Computed values

* Ag3BrCl2 in Cc: r²SCAN+rVV10 closest Ag–Cl contact distance 2.59 Å, closest Ag–Br contact distance 2.72 Å
* Mn8Co in I4/mmm: DFT (r2SCAN) closest Mn–Co contact distance 2.57 Å, smallest manganese–manganese separation d_min 2.61 Å
* Cu10GaAl6 in P-31m: DFT (r2SCAN) closest Cu–Al contact distance 2.47 Å, smallest copper–copper separation d_min 2.53 Å, closest Ga–Al contact distance 2.70 Å
* CsCuBr3 in C2221: r²SCAN+U+rVV10 closest Cu–Br contact distance 2.39 Å, closest Cs–Br contact distance 3.63 Å